DFT results

orthorhombic Nb2MoAl9 [Fmmm, no. 69] / HSE06 hybrid DFT / formation enthalpy -0.4 eV per atom
NiCu2Ag2 [Cm] / r2SCAN meta-GGA / formation enthalpy 0.2 eV per atom
cubic AgSF6 [Fm-3m, no. 225] / PET-MAD-S 1.6 (machine-learned potential) / formation enthalpy -1.4 eV per atom
trigonal Cd3Hg3S4Se2 [P3m1, no. 156] / r²SCAN+D3(BJ) (remark: doubtful: it includes the strain energy of another functional's geometry) / formation enthalpy -0.5 eV per atom
trigonal Ba2SrSb2 [P-3m1, no. 164] / revTPSS (remark: doubtful: it includes the strain energy of another functional's geometry) / formation enthalpy -1.1 eV per atom
Ga4GeBi2Se [I-42m] / HSE06 hybrid DFT / formation enthalpy -0.1 eV per atom
tetragonal Cr2FeCoAl8 [I4/mmm, no. 139] / DFT (PBEsol) (remark: not the ground state) / formation enthalpy -0.2 eV per atom
monoclinic Mg2ScPd2 [C2/m, no. 12] / DFT-LDA / formation enthalpy -0.6 eV per atom